Simulation summary

Within hybrid DFT (HSE06), CuAu-type InGaAs2 (under biaxial strain of +1.5% in the (001) plane) is found to have a calculated lowest direct band-gap energy E_dir of 0.304 eV. When Ga0.5In0.5As (alloy, F-43m) is measured, the band gap is 0.72 eV (polycrystal, 300 K, direct, n = 5e16 to 2.5e18 cm-3, photoconductivity). Within DFT (PBE), TiVO4 [Cmmm] (-3% uniaxial strain along [001], other dimensions held) is found to have a magnetic moment of 0.17 μB/atom. Within PET-MAD-S 1.6 (machine-learned potential), TaWAl6 [C2/m] is found to have a VRH shear modulus G of 100.5 GPa and a VRH-averaged elastic modulus E of 243.7 GPa. InAl3N4 [Cm] was studied in PET-MAD-S 1.6 (machine-learned potential), where its V/N equals 11.6 Å³/atom.